Q: What does optB88-vdW give for Rb$_3$K$_3$Pd$_3$SiC$_5$ in P31m (pair in the middle configuration)?
A: The calculated widest gap near the Fermi level is 0.723 eV and the calculated gap between filled and empty levels is 0.723 eV.

Q: What does r2SCAN give for a neutral Co-on-Zr antisite in Hf3ZrCo4 in R-3m (32-atom cell)?
A: The mean outward shift of the defect site's first shell of neighbours is -0.002 Å and the largest shift of a host atom is 0.109 Å.

Q: What does PET-MAD-S 1.6 (machine-learned potential) give for Ca6Mg5Al in Immm?
A: The shear modulus (Hill average) is 15.79 GPa, the Young's modulus (Hill average) is 39.66 GPa, the Poisson's ratio (Hill average) is 0.256, the longitudinal speed of sound in a polycrystal is 5.221 km/s, the transverse speed of sound in a polycrystal is 2.991 km/s and the elastic Debye temperature is 316.7 K.

Q: What does PBEsol give for monoclinic double perovskite MgLa$_2$HfO$_6$?
A: The calculated widest gap near the Fermi level is 4.383 eV and the calculated gap between filled and empty levels is 4.383 eV.

Q: What does r2SCAN+rVV10 give for a (11$\bar{2}$0)-oriented surface of corundum-type In$_2$O$_3$ (slab thickness = 8.3 Å)?
A: The ionization potential is 6.9 eV.
In experiments on In2O3 (Ia-3), the ionisation energy is 8.15 eV.

Q: What does r2SCAN give for HfPtNi$_4$ in F$\bar{4}$3m?
A: The density of states within about 0.4 eV of the Fermi level is 1.011 states/eV per atom.

Task: estimate the r2SCAN+D3(BJ) result for Mo2Ga2C in P63/mmc.
Answer: formation energy -0.2 eV/atom

Task: estimate the HSE06 result for Si replacing Bi (SiBi) in Na$_2$Li$_2$CaBi$_2$ in R$\bar{3}$m (substituted fraction x = 1/8).
Answer: calculated widest gap near the Fermi level 0.893 eV and calculated gap between filled and empty levels 0.000 eV

Task: estimate the optB88-vdW result for a neutral H interstitial in Ir3PtAl4 in P4/mmm (32-atom cell, from the pure elements) (remark: doubtful: it includes the strain energy of another functional's geometry).
Answer: formation energy 1.6 eV

Q: What does PBEsol give for a (110) thin film of MgTiZn$_2$ (t ≈ 9 Å, outermost Mg atoms replaced with Ag)?
A: The work function is 4.4 eV.

Task: estimate the r2SCAN result for a (100)-oriented surface of Ta$_6$VFe in I4/mmm (slab thickness = 11.2 Å).
Answer: density of states within about 0.2 eV of the Fermi level 1.030 states/eV per atom

Task: estimate the r2SCAN result for a (100)-oriented surface of Pd$_7$ZnSb$_2$As$_2$ in I4/mmm (slab thickness = 8.0 Å) (remark: doubtful: it includes the strain energy of another functional's geometry).
Answer: surface energy 1.0 J/m2